| Crystal | Space group | Functional | Result |
|---|---|---|---|
| InRhTiV | F-43m | DFT-r2SCAN | nearest neighbours (Ti–Rh) 2.75 Å; nearest neighbours (Ti–V) 2.75 Å; nearest neighbours (V–In) 2.75 Å |
| MgAuZn2 | Cmcm | DFT-r2SCAN | nearest neighbours (Zn–Zn) 2.56 Å; nearest neighbours (Au–Zn) 2.63 Å; nearest neighbours (Mg–Au) 2.70 Å |
| ordered Hf1.5Ti0.5CAs | P3m1 | DFT-r2SCAN | nearest neighbours (Ti–C) 2.27 Å; nearest neighbours (Hf–C) 2.31 Å; nearest neighbours (Ti–As) 2.60 Å; nearest neighbours (Hf–As) 2.71 Å |
| Br3ClPdTl2 | Amm2 | r2SCAN+rVV10 | nearest neighbours (Pd–Cl) 2.33 Å; nearest neighbours (Pd–Br) 2.44 Å; nearest neighbours (Tl–Cl) 3.24 Å |
| FeIr3 | Pmmn | DFT-r2SCAN | nearest neighbours (Fe–Ir) 2.67 Å |
| Tl5Pu3O12 | P-62m | r2SCAN+U | nearest neighbours (Pu–O) 1.86 Å; nearest neighbours (Tl–O) 2.81 Å |
| HfFe3B2 | P6/mmm | DFT-r2SCAN | nearest neighbours (Fe–B) 2.12 Å; nearest neighbours (Hf–B) 2.74 Å |
| Br8Ga2Mg | C2/c | r2SCAN+rVV10 | nearest neighbours (Ga–Br) 2.28 Å; nearest neighbours (Mg–Br) 2.66 Å |
| B6MoNb2 | P6/mmm | DFT-r2SCAN | nearest neighbours (B–B) 1.76 Å; nearest neighbours (Mo–B) 2.43 Å; nearest neighbours (Nb–B) 2.44 Å |
| Co5NiO12 | P-1 | r2SCAN+U+rVV10 | nearest neighbours (Co–O) 1.86 Å; nearest neighbours (Ni–O) 1.86 Å |
| Cs3Pb2I2Cl5 | I4/mmm | r2SCAN+rVV10 | nearest neighbours (Pb–Cl) 2.82 Å; nearest neighbours (Pb–I) 3.18 Å; nearest neighbours (Cs–Cl) 3.73 Å |
| Ba2O4Rh | I4_1/acd | DFT-r2SCAN | nearest neighbours (Rh–O) 2.00 Å; nearest neighbours (Ba–O) 2.70 Å |
| TaRhGa | P-62m | DFT-r2SCAN | nearest neighbours (Rh–Ga) 2.62 Å; nearest neighbours (Ta–Rh) 2.71 Å |
| Br3CsRbTl | P2_1/m | r2SCAN+rVV10 | nearest neighbours (Tl–Br) 3.19 Å; nearest neighbours (Rb–Br) 3.40 Å; nearest neighbours (Cs–Br) 3.62 Å |
| CoMnTa2 | Fm-3m | DFT-r2SCAN | nearest neighbours (Ta–Co) 2.65 Å; nearest neighbours (Ta–Mn) 2.65 Å |
| Ba2Cu6PdPt | R-3m | DFT-r2SCAN | nearest neighbours (Cu–Cu) 2.43 Å; nearest neighbours (Pt–Cu) 2.45 Å; nearest neighbours (Pd–Cu) 2.52 Å; nearest neighbours (Ba–Cu) 3.17 Å |
| Ir2Pt3Rh4 | C2/m | DFT-r2SCAN | nearest neighbours (Ir–Ir) 2.68 Å; nearest neighbours (Rh–Ir) 2.69 Å; nearest neighbours (Ir–Pt) 2.70 Å; nearest neighbours (Rh–Pt) 2.71 Å |
| MnAl2Cl8 | C2/c | r2SCAN+U+rVV10 | nearest neighbours (Al–Cl) 2.09 Å; nearest neighbours (Mn–Cl) 2.54 Å |
| K4NpO5 | P-1 | DFT-r2SCAN | nearest neighbours (Np–O) 2.01 Å; nearest neighbours (K–O) 2.61 Å |
| Ca2CuIrO6 | P-1 | r2SCAN+U | nearest neighbours (Ir–O) 1.91 Å; nearest neighbours (Cu–O) 1.94 Å; nearest neighbours (Ca–O) 2.30 Å |
| AgLuSn | P-62m | DFT-r2SCAN | nearest neighbours (Ag–Sn) 2.79 Å; nearest neighbours (Lu–Sn) 3.09 Å |
| Mn2ScInO6 | R3 | r2SCAN+U | nearest neighbours (Mn–O) 1.94 Å; nearest neighbours (Sc–O) 2.06 Å; nearest neighbours (In–O) 2.12 Å |
| Ag7NO11 | Fmm2 | DFT-r2SCAN | nearest neighbours (N–O) 1.25 Å; nearest neighbours (Ag–O) 2.05 Å |
| LiAc6Si2S14 | P3 | r2SCAN+rVV10 | nearest neighbours (Si–S) 2.10 Å; nearest neighbours (Li–S) 2.68 Å; nearest neighbours (Ac–S) 2.95 Å |